DFT results

Q³ α-cristobalite SiO2(101) surface (4.9 SiOH nm⁻²), band of the O-H stretch of weakly hydrogen-bonded OH bonded to Si (the lower in wavenumber of 2 such; one mode per cell) at the reacting site before the step O-H* + Si(nPr)Cl3 → O-Si(nPr)Cl2* + HCl, cell area 1.6 nm² by DFT-PBEsol (remark: not checked against measurements; rough, from few k-points) → I_IR per cell (in-plane, x + y) 540 km/mol
the reaction H2* + I* → HI* + H* on Mo/Si-terminated tetragonal MoSi2(110) by harmonic transition-state theory on rev-vdW-DF2 (remark: this method missed its lab check on barriers) → log10(k_f/s⁻¹) at 200 °C, per site at unit coverages -1.0, log10(k_f/s⁻¹) at 300 °C, per site at unit coverages 1.3, log10(k_f/s⁻¹) at 400 °C, per site at unit coverages 3.0, log10(k_rev/s⁻¹) at 300 °C, per site at unit coverages 11.9